With r2SCAN+rVV10, we obtain for BaGa2GeSe6 (space group P1) a formation enthalpy of -0.99 eV atom⁻¹.
Calculations on tetragonal SrIr₂As₂ (space group No. 139) with r2SCAN yield a formation enthalpy of -0.70 eV atom⁻¹.
Calculations on rhombohedral MnPt₃O₈ (space group No. 166) with r2SCAN+rVV10 yield a formation enthalpy of -0.92 eV atom⁻¹.
With r2SCAN+U, we obtain for orthorhombic samarium manganite (SmMnO₃) (space group No. 62) a formation enthalpy of -3.01 eV atom⁻¹.
With r2SCAN, we obtain for trigonal strontium metaniobate (SrNb₂O₆) (space group No. 162) a formation enthalpy of -3.10 eV atom⁻¹.
Calculations on zinc-blende silver monoiodide with r2SCAN+rVV10 yield a formation enthalpy of -0.25 eV atom⁻¹. Experiment gives it a formation enthalpy of -14.91 kcal/mol (zinc blende (γ)).
Calculations on trigonal ZrP₂O₆F₂ (space group No. 164) with r2SCAN+rVV10 yield a formation enthalpy of -2.98 eV atom⁻¹.
Calculations on orthorhombic CuInTeS (space group No. 24) with r2SCAN+rVV10 yield a formation enthalpy of -0.44 eV atom⁻¹.
Calculations on cubic calcium metatantalate with r2SCAN yield a formation enthalpy of -3.20 eV atom⁻¹.
With r2SCAN+U, we obtain for Mg2Mn3O8 (space group C2/m) a formation enthalpy of -2.26 eV atom⁻¹.
With r2SCAN, we obtain for monoclinic ScIn₂F₅ (space group No. 15) a formation enthalpy of -3.01 eV atom⁻¹.
Calculations on SmCu3Fe4O12 (space group Im-3) with r2SCAN+U yield a formation enthalpy of -1.62 eV atom⁻¹.